Within HSE06, a (100)-oriented surface of orthorhombic iridium monoboride (Cmcm, #63) (6.0 Å film) is found to have a mean density of states in a window of roughly ±0.2 eV centred on E_F of 0.247 states/eV per atom.